amorphous oxide with a metal composition of In:Ga:Zn = 1:1:4, O atom (bonded to 1 In, 1 Ga and 1 Zn at 1.82 to 2.19 Å), defect-free, melt-quenched sample 2 | LAK on r²SCAN geometries (remark: such values missed their lab check; a learned potential made the glass; the sign means little, as η is near 1) | quadrupole coupling C_Q of ¹⁷O -4.55 MHz
amorphous InGaZnO4 (cooled at 3 K/ps), O atom (bonded to 2 In, 1 Ga and 1 Zn at 1.86 to 2.27 Å), defect-free, quenched sample 4 | HSE06 on r²SCAN geometries (remark: such values missed their lab check; a learned potential made the glass) | quadrupole coupling C_Q of ¹⁷O -2.72 MHz
amorphous oxide with a metal composition of In:Ga:Zn = 1:3:6, O atom (bonded to 4 Zn; 3.05 Å from the defect) at an O vacancy holding one H (charge +1; as H on metal; the missing O was bonded to 1 In, 1 Ga and 2 Zn; nearest metals Ga at 1.9 Å, Zn at 2.0 Å, Zn at 2.4 Å, In at 2.8 Å and Zn at 3.6 Å) | r2SCAN meta-GGA (remark: such values missed their lab check; a learned potential made the glass) | quadrupole coupling C_Q of ¹⁷O -0.68 MHz | field-gradient asymmetry η 0.83
amorphous-phase In2O3, O atom (bonded to 4 In at 2.07 to 2.33 Å), defect-free, melt-quenched sample 1 | r²SCAN with semicore states (remark: such values missed their lab check; a learned potential made the glass) | quadrupole coupling C_Q of ¹⁷O -2.03 MHz
amorphous In-Ga mixed oxide with a molar In-to-Ga ratio of 1:1, O atom (bonded to 1 In and 3 Ga at 1.85 to 2.58 Å), defect-free, melt-quenched sample 2 | LAK on r²SCAN geometries (remark: such values missed their lab check; a learned potential made the glass) | quadrupole coupling C_Q of ¹⁷O -4.08 MHz
amorphous In-Ga mixed oxide with a molar In-to-Ga ratio of 1:5, O atom (bonded to 2 In and 2 Ga; 2.69 Å from the defect) at interstitial H (charge -1; as H on metal; nearest metals Ga at 1.7 Å, In at 2.3 Å, Ga at 2.5 Å, In at 2.8 Å and In at 3.1 Å) | HSE06 on r²SCAN geometries (remark: such values missed their lab check; a learned potential made the glass; usually not the lowest form at this charge) | quadrupole coupling C_Q of ¹⁷O 3.67 MHz
amorphous oxide with a metal composition of In:Ga:Zn = 2:1:1, O atom (bonded to 1 In, 1 Ga and 2 Zn at 1.84 to 2.64 Å), defect-free, melt-quenched sample 4 | HSE06 on r²SCAN geometries (remark: such values missed their lab check; a learned potential made the glass) | quadrupole coupling C_Q of ¹⁷O -4.38 MHz
amorphous oxide with a metal composition of In:Ga:Zn = 2:2:1, O atom (bonded to 3 In and 1 Ga; 3.80 Å from the defect) at interstitial H (charge -1; as a hydroxyl; nearest metals Ga at 2.7 Å, Zn at 2.7 Å, In at 2.9 Å, In at 2.9 Å and In at 3.1 Å) | LAK on r²SCAN geometries (remark: such values missed their lab check; a learned potential made the glass; metals trap two of the electrons, and in HSE06 such forms are almost never as stable as charge +1) | quadrupole coupling C_Q of ¹⁷O 2.43 MHz
amorphous In-Ga-Zn oxide (In:Ga:Zn = 4:2:3), O atom (bonded to 1 Ga and 2 Zn at 1.82 to 1.98 Å), defect-free, quenched sample 5 | r2SCAN meta-GGA (remark: such values missed their lab check; a learned potential made the glass) | quadrupole coupling C_Q of ¹⁷O 6.16 MHz | field-gradient asymmetry η 0.31
amorphous oxide with a metal composition of In:Ga:Zn = 2:1:3, O atom (bonded to 2 In and 2 Zn at 1.98 to 2.16 Å), defect-free, melt-quenched sample 1 | r2SCAN meta-GGA (remark: such values missed their lab check; a learned potential made the glass) | quadrupole coupling C_Q of ¹⁷O 1.78 MHz | field-gradient asymmetry η 0.43
amorphous In-Ga-Zn oxide (In:Ga:Zn = 3:1:1), O atom (bonded to 2 In and 1 Zn; to 3 In and 1 Zn without the defect; 2.57 Å from the defect) at an O vacancy holding one H (charge -1; as H on metal; the missing O was bonded to 2 In and 1 Ga; nearest metals Ga at 1.9 Å, In at 2.2 Å, In at 2.5 Å, In at 3.5 Å and In at 3.7 Å) | LAK on r²SCAN geometries (remark: such values missed their lab check; a learned potential made the glass; it may ionize in a larger cell; metals trap two of the electrons, and in HSE06 such forms are almost never as stable as charge +1) | quadrupole coupling C_Q of ¹⁷O 2.22 MHz
amorphous In-Ga-Zn oxide (In:Ga:Zn = 5:1:3), O atom (bonded to 1 In, 1 Ga and 2 Zn; 2.86 Å from the defect) at an O vacancy (charge +2; the missing O was bonded to 2 In, 1 Ga and 1 Zn; nearest metals In at 2.3 Å, In at 2.3 Å, Zn at 2.5 Å, Ga at 2.9 Å and In at 3.3 Å) | HSE06 on r²SCAN geometries (remark: such values missed their lab check; a learned potential made the glass; the structure isn't a minimum in HSE06; includes a lasting rearrangement of the glass) | quadrupole coupling C_Q of ¹⁷O 3.21 MHz